Simulation summary

At the r2SCAN+rVV10 level, a Ge$_{Te}$ center in tellurobismuthite (bismuth telluride) (on the 6c site with 3 Bi + 2 Te neighbours at a mean 3.36 Å) shows a Q$_{Bader}$(Ge), q = +4 of 0.39 e and a Q$_{Bader}$(Ge), q = -2 of -0.15 e.
At the r2SCAN meta-GGA level, Ge on Al's site in Ga7AlAs8 in F-43m (an ordered alloy) shows a Q$_{Bader}$(Ge), q = +1 of 0.54 e.